Simulation summary

[r2SCAN ΔSCF on r2SCAN+rVV10 geometries] hydroxyl-covered monoclinic ZrO2(-111) with a bridging OH density of 4.5 × 10¹⁴ cm⁻², O atom (bonded to S) of intact adsorbed MeSO3H, surface coverage 0.75 nm⁻² (remark: not checked against measurements; at best metastable, as a reacted form is lower; a bond of the surface opens): core-level O 1s binding-energy shift (relative to O bonded to S in gaseous MeSO3H, 1.43 Å from its heavy neighbour) = -1.51 eV, initial-state part of the O 1s shift (relative to O bonded to S in gaseous MeSO3H, 1.43 Å from its heavy neighbour) = -0.31 eV, final-state (screening) part of the O 1s shift (relative to O bonded to S in gaseous MeSO3H, 1.43 Å from its heavy neighbour) = -1.20 eV
[r2SCAN ΔSCF on HSE06 geometries] (001)Ge/HfO2 structure, O atom (bonded to 3 Hf at 2.05 to 2.20 Å; 3.4 Å from the defect's centre; 1.9 Å into the amorphous HfO2 from the interface) at a Ge dangling bond (backed by three Ge) (charge -1; 0.2 Å into the Ge from the interface) in a stack (remark: atoms' shifts narrowly missed their lab check; one small model of the interface; includes a wider rearrangement of the stack): E_B − ⟨E_B⟩ for O 1s (average taken inside the amorphous HfO2 without the defect) = -0.79 eV
[PBEsol ΔSCF on r2SCAN+rVV10 geometries] unfunctionalized (0001) face of hexagonal La2O3, O atom (in CHO2; bonded to C, and to 2 La of the surface) of reacted HCOOH (split into CHO2 (on La) and H (on O)), surface coverage 0.83 nm⁻² (remark: its lab check passed, but had no case like this; the substrate's O line converged slowly; other products may be lower; a little less sure, as it converged slowly): O 1s chemical shift referenced to the substrate's own O 1s line = 2.95 eV
[LAK ΔSCF on r2SCAN geometries] amorphous In-Ga-Zn oxide (In:Ga:Zn = 1:1:2), O atom (of a hydroxyl; neighbours Zn at 1.94 Å (which has 4 O), Zn at 2.07 Å (4 O), In at 2.30 Å (6 O); H at 0.985 Å; 0.99 Å from the defect) at an O vacancy holding two H (charge +2; as one H on metal and a hydroxyl; the missing O was bonded to 2 In and 2 Zn; nearest metals Zn at 1.9 Å, In at 2.2 Å, In at 2.5 Å, Zn at 2.6 Å and Ga at 3.3 Å) (remark: a learned potential made the glass; without the cell's charged background, about 0.2 eV higher per unit of positive charge): O 1s XPS binding energy shift vs. the mean over O atoms in the defect-free film = 1.82 eV
[HSE06 ΔSCF on r2SCAN geometries] Ga2O3 with an amorphous structure, O atom (neighbours Ga at 1.83 Å (which has 4 O), Ga at 1.87 Å (4 O), Ga at 1.91 Å (5 O); 3.2 Å from the defect) at an O vacancy (charge +2; the missing O was bonded to 3 Ga; nearest metals Ga at 1.8 Å, Ga at 2.1 Å, Ga at 2.4 Å, Ga at 2.8 Å and Ga at 3.3 Å) (remark: not checked against measurements; a learned potential made the glass; the structure isn't a minimum in HSE06; includes a lasting rearrangement of the glass; without the cell's charged background, about 0.2 eV higher per unit of positive charge): O 1s XPS binding energy shift vs. the mean over O atoms in the defect-free film = 0.64 eV
[r2SCAN ΔSCF on r2SCAN+rVV10 geometries] α-cristobalite SiO2(101) surface with 2.4 OSi(CH3)3 and 2.4 OH groups per nm², O atom (in a molecule with no bond to the surface; bonded to C; accepting an H bond from O) of intact adsorbed benzaldehyde, surface coverage 0.61 nm⁻² (remark: not checked against measurements; one of several forms of this termination; at best metastable, as a reacted form is lower): core-level O 1s binding-energy shift (relative to O bonded to C in gaseous benzaldehyde) = -0.30 eV, initial-state part of the O 1s shift (relative to O bonded to C in gaseous benzaldehyde) = 0.68 eV, final-state (screening) part of the O 1s shift (relative to O bonded to C in gaseous benzaldehyde) = -0.98 eV
[LAK ΔSCF on r2SCAN geometries] a-In-Zn-O (cation ratio In:Zn = 1:2), O atom (neighbours Zn at 1.87 Å (which has 3 O), Zn at 1.99 Å (4 O), Zn at 2.00 Å (4 O), Zn at 2.03 Å (4 O); 2.8 Å from the defect) at an O vacancy (charge +2; the missing O was bonded to 1 In and 3 Zn; nearest metals Zn at 1.6 Å, Zn at 2.2 Å, Zn at 2.2 Å, In at 3.2 Å and In at 3.3 Å) (remark: not checked against measurements; a learned potential made the glass; includes a lasting rearrangement of the glass; without the cell's charged background, about 0.2 eV higher per unit of positive charge): O 1s XPS binding energy shift vs. the mean over O atoms in the defect-free film = 1.00 eV
[HSE06 ΔSCF on r2SCAN geometries] amorphous In-Ga-Zn oxide (In:Ga:Zn = 2:1:1), O atom (neighbours Ga at 1.87 Å (which has 4 O), Ga at 1.88 Å (4 O), Zn at 2.06 Å (4 O), In at 2.35 Å (6 O); 3.94 Å from the defect) at an O vacancy holding one H (charge +1; as H on metal; the missing O was bonded to 1 In and 2 Ga; nearest metals Ga at 1.7 Å, Ga at 2.2 Å, In at 2.3 Å, In at 3.0 Å and Zn at 3.4 Å) (remark: not checked against measurements; a learned potential made the glass; without the cell's charged background, about 0.2 eV higher per unit of positive charge): O 1s XPS binding energy shift vs. the mean over O atoms in the defect-free film = 0.58 eV
[HSE06 ΔSCF on r2SCAN geometries] a-In-Zn-O (cation ratio In:Zn = 1:5), O atom (of a hydroxyl; neighbours Zn at 2.01 Å (which has 4 O), Zn at 2.10 Å (4 O), In at 2.15 Å (5 O); H at 0.997 Å; 1.0 Å from the defect) at interstitial H (charge +1; as a hydroxyl; nearest metals Zn at 2.4 Å, Zn at 2.4 Å, Zn at 2.5 Å, Zn at 2.6 Å and Zn at 2.7 Å) (remark: a learned potential made the glass; includes a lasting rearrangement of the glass; without the cell's charged background, about 0.2 eV higher per unit of positive charge): O 1s XPS binding energy shift vs. the mean over O atoms in the defect-free film = 1.69 eV
[LAK ΔSCF on r2SCAN geometries] a-In-Zn-O (cation ratio In:Zn = 2:1), O atom (neighbours Zn at 2.00 Å (which has 4 O), In at 2.19 Å (6 O), In at 2.27 Å (6 O), In at 2.28 Å (6 O)), defect-free, melt-quenched sample 6 (remark: not checked against measurements; a learned potential made the glass): O 1s XPS binding energy shift vs. the mean over O atoms in the defect-free film = 0.13 eV
[r2SCAN ΔSCF] romarchite (tin monoxide), sodium-vacancy pair (NaSn–VO), charge +1, atom: O with 3 Sn at 2.13 to 2.18 Å and 1 Na at 2.27 Å, 2.3 Å from the defect (remark: such values missed their lab check): binding-energy shift of the O 1s photoemission peak from its position in the defect-free material = -0.05 eV, initial-state component of the oxygen 1s XPS chemical shift, referenced to the defect-free host = -0.23 eV, final-state contribution to the O 1s core-level shift relative to the perfect crystal = 0.18 eV
[HSE06 ΔSCF on r2SCAN geometries] In2O3 with an amorphous structure, O atom (of a hydroxyl; neighbours In at 2.14 Å (which has 5 O), In at 2.27 Å (6 O), In at 2.42 Å (6 O); H at 1.015 Å; 1.02 Å from the defect) at interstitial H (charge +1; as a hydroxyl; nearest metals In at 2.5 Å, In at 2.6 Å, In at 2.7 Å, In at 2.8 Å and In at 2.9 Å) (remark: a learned potential made the glass; without the cell's charged background, about 0.2 eV higher per unit of positive charge): O 1s XPS binding energy shift vs. the mean over O atoms in the defect-free film = 1.70 eV
[PBEsol ΔSCF on HSE06 geometries] 4H-SiC with a nitrided SiO2 dielectric on its polar faces, O atom (bonded to 2 Si at 1.61 to 1.62 Å with an angle of 136°; 2.2 Å from the defect's centre; 2.2 Å into the amorphous SiO2 from the interface at the C face (000-1) of 4H-SiC) at an O vacancy (charge 0; 3.4 Å into the amorphous SiO2 from the interface at the C face (000-1) of 4H-SiC) in a stack (remark: atoms' shifts narrowly missed their lab check; one small model of the interface): E_B − ⟨E_B⟩ for O 1s (average taken inside the amorphous SiO2 without the defect) = -0.33 eV, O 1s core-level shift in the initial-state approximation, relative to the average for atoms inside the amorphous SiO2 in the absence of the defect = -0.05 eV, core-hole relaxation contribution to the O 1s chemical shift vs. the defect-free a-SiO2 interior average = -0.28 eV
[r2SCAN ΔSCF on HSE06 geometries] SiO2/strained-Si0.5Ge0.5(001) (in-plane lattice constant of Si), O atom (bonded to 2 Si at 1.60 to 1.64 Å with an angle of 145°; 3.2 Å from the defect's centre; 0.8 Å into the amorphous SiO2 from the interface) at a Si dangling bond (backed by two Si and one Ge, a model of the Pb1 centre) (charge -1; 0.7 Å into the Si0.5Ge0.5 from the interface) in a stack (remark: atoms' shifts narrowly missed their lab check; one small model of the interface; the alloy is an ordered stand-in): E_B − ⟨E_B⟩ for O 1s (average taken inside the amorphous SiO2 without the defect) = -1.34 eV
[HSE06 ΔSCF on r2SCAN geometries] amorphous In-Ga-Zn oxide (In:Ga:Zn = 10:1:1), O atom (neighbours In at 2.09 Å (which has 5 O), In at 2.22 Å (6 O), In at 2.24 Å (6 O), In at 2.25 Å (6 O)), defect-free, quenched sample 5 (remark: not checked against measurements; a learned potential made the glass): O 1s XPS binding energy shift vs. the mean over O atoms in the defect-free film = 0.13 eV
[LAK ΔSCF on r2SCAN geometries] amorphous phase of In-Ga-Zn-O with 1:1:4 cation stoichiometry, O atom (neighbours Ga at 1.88 Å (which has 4 O), Zn at 2.00 Å (4 O), In at 2.21 Å (6 O), Zn at 2.35 Å (4 O)), defect-free, melt-quenched sample 6 (remark: not checked against measurements; a learned potential made the glass): O 1s XPS binding energy shift vs. the mean over O atoms in the defect-free film = 0.37 eV
[r2SCAN ΔSCF on HSE06 geometries] all-amorphous HfO2-on-In3GaZn2O8 stack, O atom (bonded to 2 Hf at 2.01 to 2.04 Å and 1 Zn at 2.08 Å; 4.9 Å from the defect's centre; 1.4 Å into the amorphous HfO2 from the interface) at an O vacancy (charge 0; 4.4 Å into the amorphous HfO2 from the interface) in a stack (remark: atoms' shifts narrowly missed their lab check; one small model of the interface): E_B − ⟨E_B⟩ for O 1s (average taken inside the amorphous HfO2 without the defect) = -0.70 eV
[r2SCAN ΔSCF] amorphous phase of In-Ga-Zn-O with 5:1:6 cation stoichiometry, O atom (neighbours Ga at 1.82 Å (which has 5 O), Zn at 1.94 Å (4 O), In at 2.10 Å (6 O)), defect-free, melt-quenched sample 6 (remark: not checked against measurements; a learned potential made the glass): O 1s XPS binding energy shift vs. the mean over O atoms in the defect-free film = 0.00 eV
[r2SCAN ΔSCF] amorphous phase of In-Ga-Zn-O with 2:1:3 cation stoichiometry, O atom (neighbours Zn at 2.07 Å (which has 4 O), In at 2.12 Å (6 O), In at 2.12 Å (6 O), Zn at 2.18 Å (4 O), Zn at 2.40 Å (5 O); 2.4 Å from the defect) at an O vacancy with one H 2.6 Å away (charge -1; as H on metal; the missing O was bonded to 3 In and 1 Zn; the metals nearest to the vacant site are In at 1.8 Å, Zn at 2.3 Å, In at 2.3 Å, In at 2.6 Å and Zn at 2.8 Å) (remark: not checked against measurements; a learned potential made the glass; it may ionize in a larger cell; metals trap two of the electrons, and in HSE06 such forms are almost never as stable as charge +1; without the cell's charged background, about 0.2 eV higher per unit of positive charge): O 1s XPS binding energy shift vs. the mean over O atoms in the defect-free film = -0.57 eV
[HSE06 ΔSCF] amorphous Al2O3 layer on a bixbyite-structured In2O3(001) substrate, O atom (bonded to 4 Al at 1.86 to 1.95 Å; 5.0 Å from the defect's centre; 5.2 Å into the amorphous Al2O3 from the interface) at an O vacancy (charge +2; 1.9 Å into the amorphous Al2O3 from the interface) in a stack (remark: atoms' shifts narrowly missed their lab check; one small model of the interface; includes a wider rearrangement of the stack): O 1s chemical shift relative to the same atom in the absence of the defect = 1.52 eV
[HSE06 ΔSCF] amorphous HfO2 on amorphous InGaZnO4, O atom (bonded to 3 Hf at 2.06 to 2.12 Å; 3.3 Å from the defect's centre; 1.8 Å into the amorphous HfO2 from the interface) at interstitial O (charge -2; 1.1 Å into the amorphous InGaZnO4 from the interface) in a stack (remark: atoms' shifts narrowly missed their lab check; one small model of the interface; includes a wider rearrangement of the stack; atoms move off their sites): O 1s chemical shift relative to the same atom in the absence of the defect = -0.45 eV
[r2SCAN ΔSCF] amorphous Ga-Zn oxide (Ga:Zn = 1:2), O atom (neighbours Zn at 1.97 Å (which has 4 O), Ga at 1.99 Å (4 O), Zn at 2.02 Å (4 O), Zn at 2.03 Å (4 O); 3.78 Å from the defect) at an O vacancy with one H 4.0 Å away (charge -1; as H on metal; the missing O was bonded to 1 Ga and 2 Zn; the metals nearest to the vacant site are Zn at 1.4 Å, Zn at 1.7 Å, Ga at 2.1 Å, Ga at 3.1 Å and Zn at 3.2 Å) (remark: not checked against measurements; a learned potential made the glass; metals trap two of the electrons, and in HSE06 such forms are almost never as stable as charge +1; without the cell's charged background, about 0.2 eV higher per unit of positive charge): O 1s XPS binding energy shift vs. the mean over O atoms in the defect-free film = -0.06 eV
[r2SCAN ΔSCF on HSE06 geometries] all-amorphous Al2O3-on-InGaZnO4 stack, O atom (bonded to 3 Al at 1.78 to 1.84 Å; 2.4 Å from the defect's centre; 5.3 Å into the amorphous Al2O3 from the other interface) at an O vacancy (charge 0; 5.1 Å into the amorphous Al2O3 from the interface) in a stack (remark: atoms' shifts narrowly missed their lab check; one small model of the interface): O 1s chemical shift relative to the same atom in the absence of the defect = -0.01 eV
[LAK ΔSCF on r2SCAN geometries] a-In-Zn-O (cation ratio In:Zn = 5:1), O atom (neighbours In at 2.10 Å (which has 5 O), In at 2.11 Å (6 O), In at 2.14 Å (5 O), In at 2.34 Å (6 O); 2.11 Å from the defect) at an O vacancy (charge +2; the missing O was bonded to 4 In; nearest metals In at 2.1 Å, In at 2.4 Å, In at 2.6 Å, In at 3.1 Å and In at 3.1 Å) (remark: not checked against measurements; a learned potential made the glass; without the cell's charged background, about 0.2 eV higher per unit of positive charge): O 1s XPS binding energy shift vs. the mean over O atoms in the defect-free film = 0.74 eV
[HSE06 ΔSCF on r2SCAN geometries] a-In-Zn-O (cation ratio In:Zn = 1:1), O atom (neighbours Zn at 1.93 Å (which has 4 O), Zn at 2.04 Å (4 O), In at 2.20 Å (5 O), In at 2.43 Å (6 O); 2.5 Å from the defect) at an O vacancy holding one H (charge +1; as H on metal; the missing O was bonded to 2 In and 2 Zn; nearest metals Zn at 1.9 Å, In at 2.1 Å, In at 2.2 Å, Zn at 2.3 Å and Zn at 3.0 Å) (remark: not checked against measurements; a learned potential made the glass; without the cell's charged background, about 0.2 eV higher per unit of positive charge): O 1s XPS binding energy shift vs. the mean over O atoms in the defect-free film = 0.23 eV
[PBEsol ΔSCF on HSE06 geometries] Al2O3/GaN(0001) interface, O atom (bonded to 3 Al at 1.79 to 1.85 Å; 2.6 Å from the defect's centre; 1.1 Å into the amorphous Al2O3 from the interface at the N face (000-1) of GaN) at an N vacancy (charge +1; 0.9 Å into the GaN from the interface at the N face (000-1) of GaN) in a stack (remark: atoms' shifts narrowly missed their lab check; one small model of the interface; the glass has partly ordered): E_B − ⟨E_B⟩ for O 1s (average taken inside the amorphous Al2O3 without the defect) = 0.97 eV, O 1s core-level shift in the initial-state approximation, relative to the average for atoms inside the amorphous Al2O3 in the absence of the defect = 1.29 eV, core-hole relaxation contribution to the O 1s chemical shift vs. the defect-free a-Al2O3 interior average = -0.32 eV
[PBEsol ΔSCF on r2SCAN+rVV10 geometries] fluorinated (111) surface of cubic bixbyite Y2O3 with 3.1 bridging F atoms per nm², O atom (in C5H7O2; bonded to C, and to Y of the surface) of reacted acetylacetone (enol) (split into C5H7O2 (on Y) and H (on O)), surface coverage 0.52 nm⁻² (remark: not checked against measurements; other products may be lower): O 1s binding energy minus that of O bonded to C in gaseous acetylacetone = -1.00 eV
[PBEsol ΔSCF on HSE06 geometries] orthorhombic Hf0.5Zr0.5O2(100) on amorphous SiO2, O atom (bonded to 1 Zr at 1.93 Å and 1 Hf at 1.94 Å with an angle of 126°; 2.5 Å from the defect's centre; 0.5 Å into the orthorhombic Hf0.5Zr0.5O2 from the interface) at an O vacancy (charge 0; 3.0 Å into the orthorhombic Hf0.5Zr0.5O2 from the interface) in a stack (remark: atoms' shifts narrowly missed their lab check; one small model of the interface; the alloy is an ordered stand-in): chemical shift of the O 1s line relative to its mean in defect-free orthorhombic Hf0.5Zr0.5O2 = -0.58 eV, initial-state contribution to the O 1s core-level shift, referenced to the mean line in defect-free orthorhombic Hf0.5Zr0.5O2 = -0.52 eV, O 1s core-level shift due to final-state effects, taking as reference the mean line inside the defect-free orthorhombic Hf0.5Zr0.5O2 film = -0.06 eV
[r2SCAN ΔSCF] amorphous In-Ga oxide (In:Ga = 1:5), O atom (neighbours Ga at 1.93 Å (which has 4 O), Ga at 1.99 Å (4 O), In at 2.19 Å (5 O), In at 2.36 Å (6 O); 2.33 Å from the defect) at an O vacancy holding one H (charge +1; as H on metal; the missing O was bonded to 1 In and 2 Ga; nearest metals Ga at 1.9 Å, Ga at 2.1 Å, In at 2.2 Å, Ga at 3.6 Å and Ga at 3.6 Å) (remark: not checked against measurements; a learned potential made the glass; without the cell's charged background, about 0.2 eV higher per unit of positive charge): O 1s XPS binding energy shift vs. the mean over O atoms in the defect-free film = 0.86 eV
[r2SCAN ΔSCF on HSE06 geometries] (001)Si/HfO2 structure, O atom (bonded to 2 Hf at 1.97 Å with an angle of 148°; 1.0 Å from the defect's centre; 2.6 Å into the amorphous HfO2 from the interface) at an O vacancy (charge +2; 2.7 Å into the amorphous HfO2 from the interface) in a stack (remark: atoms' shifts narrowly missed their lab check; one small model of the interface; includes a wider rearrangement of the stack; atoms move off their sites): E_B − ⟨E_B⟩ for O 1s (average taken inside the amorphous HfO2 without the defect) = -0.10 eV
[r2SCAN ΔSCF on HSE06 geometries] all-amorphous HfO2-on-SiO2 stack, O atom (bonded to 4 Hf at 2.06 to 2.65 Å; 2.5 Å from the defect's centre; 5.2 Å into the amorphous HfO2 from the interface) at interstitial H (charge +1; 4.0 Å into the amorphous HfO2 from the interface) in a stack (remark: atoms' shifts narrowly missed their lab check; one small model of the interface; includes a wider rearrangement of the stack): E_B − ⟨E_B⟩ for O 1s (average taken inside the amorphous HfO2 without the defect) = -0.24 eV
[HSE06 ΔSCF on r2SCAN geometries] amorphous Ga-Zn oxide (Ga:Zn = 5:1), O atom (neighbours Ga at 1.83 Å (which has 5 O), Ga at 1.84 Å (4 O), Zn at 2.11 Å (5 O)), defect-free, quenched sample 3 (remark: not checked against measurements; a learned potential made the glass): O 1s XPS binding energy shift vs. the mean over O atoms in the defect-free film = -0.08 eV